Simulation summary

Ca2LaYS4 (space group P2/m) by r²SCAN -> interband part of Im ε(ω) at a photon energy of 3 eV 0.86, interband part of Im ε(ω) at a photon energy of 5 eV 3.2
Ba3BiRh2O9 (space group P-3m1) by r²SCAN -> Bader volume averaged over Ba sites 22.0 Å^3, Bader volume averaged over Bi sites 14.7 Å^3, Bader volume averaged over Rh sites 10.5 Å^3, Bader volume averaged over O sites 12.5 Å^3